Calculated properties

r2SCAN+rVV10 predicts that Rb2SnAs2O6 in #164 has a ¹¹⁹Sn Mössbauer quadrupole splitting ΔEQ of 0.05 mm/s.

r2SCAN+rVV10 gives Pt6Cu5Sn in #71 a ¹¹⁹Sn Mössbauer quadrupole splitting ΔEQ of 0.51 mm/s.

r2SCAN+rVV10 predicts that L12 Pt3Sn in Pm-3m has a ¹¹⁹Sn Mössbauer quadrupole splitting ΔEQ of 0.00 mm/s.